Simulation summary

Formula, Symmetry, System, Theory, Remark, E_vac − E_CBM [eV]
HoTlS₂, R-3m, "(11-20) slab, d_slab = 4.0 Å", r2SCAN meta-GGA, not the ground state, 4.1
barium hexaboride (BaB₆), Pm-3m, "(3 1 1) slab, d_slab = 5.1 Å", r2SCAN meta-GGA, -, 2.9